## bare Mo(110) versus amorphous SiO2 with 4.1 OH per nm², initial uptake of trichloro(cyclopentadienyl)hafnium with no inhibitor, precursor at 10 Pa
transition-state theory on optB88-vdW//r²SCAN+rVV10 (no better than guessing on published processes) results
remark: r2SCAN+rVV10 missed its lab check on sticking probabilities; first steps on ideal surfaces, not a film's selectivity; one patch of a glass that a learned potential made; the slab has a lower form; this approach missed its lab check on selectivity; uptake on Mo(110) may be too high; uptake on SiO2 may be too low
log10 of the uptake rate on Mo(110) over that on SiO2 (150 °C): 0.2
log10 of the uptake rate on Mo(110) over that on SiO2 (250 °C): 1.0
log10 of the uptake rate on Mo(110) over that on SiO2 (350 °C): 1.8